Simulation summary

Within PBEsol on HSE06+D3(BJ) geometries, S on O's site (charge 0; 1.0 Å into the amorphous Al2O3 from the interface; nearest its centre are S at 0.0 Å, Al at 2.2 Å and Al at 2.3 Å) in a stack of amorphous Al2O3 on monolayer MoS2 (remark: atoms' shifts narrowly missed their lab check; one small model of the interface) is found to have a defect-induced Al 2p core-level binding-energy shift without final-state effects, for an individual atom 3.5 Å from the defect centre of 0.02 eV.